First-principles data

Ag2GaBS4 (C2)
functional: PET-OMAD-S (machine-learned potential)
volume: 18.3 Å3/atom

SrCaAuAl (Amm2), (010) surface, d_slab = 8.7 Å
functional: WC
work function φ: 2.90 eV